| Crystal | Symmetry | Functional | Harmonic average of the effective mass of holes over crystal directions [m_0] |
|---|---|---|---|
| CdBe4SSe4 | Imm2 | DFT (PBE) | 0.409 |